DFT results

At the rev-vdW-DF2 level, adsorbed cyclo-C(CHCH2)CHCHCHCHCH on the (111) surface of molybdenum shows a shortest C–Mo bond length between adsorbate and surface of 2.20 Å and a longest C–C bond in the adsorbed species of 1.47 Å.